Computed values

Calculations on calcium substituting for gallium next to beryllium substituting for gallium in GaN (gallium(III) nitride) (charge -1, spin 1/2, about C1 symmetry, nucleus: Ga with 4 N at 1.94 to 1.96 Å, 4.46 Å from the atom with the most spin) with DD-PBE0 on HSE06 geometries (remark: the isotropic part lacks core polarization) yield a gallium-69 contact hyperfine constant of 21.1 MHz and an anisotropic part (A∥ − a_iso)/2 of the ⁶⁹Ga hyperfine interaction of 7.54 MHz.
With PBEsol on rescaled r2SCAN geometries, we obtain for a free-standing (110) slab, 1.1 nm thick, of Al3Os2 (space group I4/mmm, No. 139) (conduction along [1-10] at 300 K, 5 atomic planes thick) (remark: not checked against measurements) a conductance per unit width in the ballistic limit of 8.06 G₀/nm, a ballistic conductance per unit cross-sectional area of 0.569 ×10¹⁵ S/m², a per-area ballistic conductance ratio (G/A)/(G/A)_bulk of 0.982 and a bulk-normalized conductivity (CRTA, same τ as bulk) of 0.558.